SrIrZn3 (P4/nmm) by DFT (r2SCAN) → B_0 68 GPa
Ba2Sc2Si2O (I4/mmm) by r²SCAN+rVV10 → B_0 45 GPa
Sc5HfAl2 (Pbam) by DFT (r2SCAN) → B_0 70 GPa
ScHf4NbSi4 (P4/m) by DFT (r2SCAN) → B_0 148 GPa
LaGe (Cmcm) by DFT (r2SCAN) → B_0 65 GPa
Pd5Cu5B2 (F-43m) by DFT (r2SCAN) → B_0 189 GPa
Ba2MgZn3Sn4 (P-4m2) by DFT (r2SCAN) → B_0 48 GPa
La3CuAl3Ge2 (P-62m) by DFT (r2SCAN) → B_0 72 GPa
Y2NiGa2 (C2/m) by DFT (r2SCAN) → B_0 84 GPa
YFe3Al9 (C2/m) by DFT (r2SCAN) → B_0 111 GPa
LiCa2InGe2 (Pnma) by DFT (r2SCAN) → B_0 48 GPa
Y2MgCBi (P4/mmm) by DFT (r2SCAN) → B_0 81 GPa
Ti(SO3)2 (P21/c) by r²SCAN+U → B_0 45 GPa
Sr4Sn4O11 (Pm) by DFT (r2SCAN) → B_0 131 GPa
HoRu2SiC (Cmcm) by DFT (r2SCAN) → B_0 199 GPa
La6AsSe3S2 (C2/m) by r²SCAN+rVV10 → B_0 78 GPa
C11H12ClO4P (P-1) by r²SCAN+rVV10 → B_0 13 GPa
NiPtGa (C2/m) by DFT (r2SCAN) → B_0 204 GPa
WRh3Zn2 (P4/mmm) by DFT (r2SCAN) → B_0 227 GPa
CuGa3As2Se2 (P-4m2) by DFT (r2SCAN) → B_0 71 GPa
Ba2AuBi (Fm-3m) by r²SCAN+rVV10 → B_0 35 GPa
C15H12S4 (P21212) by r²SCAN+rVV10 → B_0 12 GPa
Sr2CoReO6 (P21/c) by r²SCAN+U → B_0 148 GPa
DyAsSe (Pnma) by DFT (r2SCAN) → B_0 82 GPa